DFT-PBEsol predicts that rhombohedral In₆GaP₇ in R3m has a formation energy of -0.2 eV per atom.
DFT (LDA) predicts that tetragonal ordered In₂P₀.₅As₀.₅Bi in P-42m (remark: doubtful: it includes the strain energy of another functional's geometry) has a formation energy of 0.0 eV per atom.
DFT-HSE06 predicts that rhombohedral YNiGa₂ in R-3m has a formation energy of -0.6 eV per atom.
MS1 gives cubic AgLaYAl in F-43m a formation energy of -0.4 eV per atom.
DFT-PBEsol predicts that monoclinic CaZnP in C2/m has a formation energy of -0.8 eV per atom.
mBEEF gives WRhNi4 in F-43m a formation energy of -0.1 eV per atom.
AM05 predicts that tetragonal LiAgGa₂S₄ in I-4 has a formation energy of -0.7 eV per atom.
RPA@r2SCAN gives trigonal LiInTe₂ in P3m1 a formation energy of -0.6 eV per atom.
rSCAN predicts that tetragonal LaVO₄ (remark: doubtful: it includes the strain energy of another functional's geometry) has a formation energy of -3.3 eV per atom.
DFT (LDA) predicts that HfTaGe in Fmmm has a formation energy of -0.5 eV per atom.
DFT-PBEsol gives trigonal HfZrPtS₆ in P3m1 (remark: doubtful: it includes the strain energy of another functional's geometry) a formation energy of -1.2 eV per atom.
DFT-PBEsol gives monoclinic ordered RbK₀.₅Na₀.₅PtC₂ in Cm a formation energy of 0.0 eV per atom.
RPA@r2SCAN predicts that cubic Sc₂AlTl in Fm-3m has a formation energy of -0.3 eV per atom.
LAK gives cubic MgCuNiAl in F-43m a formation energy of -0.3 eV per atom.
DFT-HSE06 gives Y2SiSe in R-3m (remark: doubtful: it includes the strain energy of another functional's geometry) a formation energy of -1.5 eV per atom.
DFT-r2SCAN predicts that tetragonal MgLaY in I4mm has a formation energy of -0.1 eV per atom.
TM gives Ga3AlAsN3 in Pm (remark: doubtful: it includes the strain energy of another functional's geometry) a formation energy of -0.4 eV per atom.
MACE-MPA-0 (machine-learned potential) gives tetragonal ordered ZnGe₀.₅Si₀.₅As₂ in I-42m a formation energy of -0.2 eV per atom.
PET-MAD-S 1.6 (machine-learned potential) gives hexagonal Ti₄AuSiC₂ in P-6m2 a formation energy of -0.8 eV per atom.
DFT-r2SCAN predicts that cubic CsVN₂ in Fd-3m has a formation energy of -1.0 eV per atom.
DFT-PBEsol predicts that InGaAl2N4 in Amm2 has a formation energy of -0.8 eV per atom.
SG4 gives monoclinic Ag₆Si in C2/m a formation energy of 0.0 eV per atom.
DFT-PBEsol predicts that tetragonal Sr₂HgP₂ in I4/mmm has a formation energy of -0.8 eV per atom.
SevenNet-0 (machine-learned potential) predicts that tetragonal K₃Cd₂Cl₇ in I4/mmm has a formation energy of -1.6 eV per atom.
MS1 predicts that trigonal TiPtSSe₃ in P3m1 (remark: doubtful: it includes the strain energy of another functional's geometry) has a formation energy of -0.8 eV per atom.
optB86b-vdW gives ScHfZr2 in Cmmm a formation energy of 0.0 eV per atom.
DFT-HSE06 predicts that NaCuHgSiS4 in I-4 has a formation energy of -0.7 eV per atom.
DFT-HSE06 gives orthorhombic MoVC in Cmmm (remark: doubtful: it includes the strain energy of another functional's geometry) a formation energy of -0.3 eV per atom.
DFT-PBEsol gives Cu3CdZn2O6 in P3m1 (remark: doubtful) a formation energy of -0.8 eV per atom.
DFT-PBEsol gives rhombohedral ordered Sc₀.₄In₀.₄Ga₀.₂N in R-3m a formation energy of -0.7 eV per atom.
PET-MAD-S 1.6 (machine-learned potential) gives tetragonal Sr₃MgAg₂ in P4/mmm a formation energy of -0.2 eV per atom.
PET-MAD-S 1.6+D3(BJ) (machine-learned potential) predicts that tetragonal NaMg₄PAs₂ in P4/mmm has a formation energy of -0.7 eV per atom.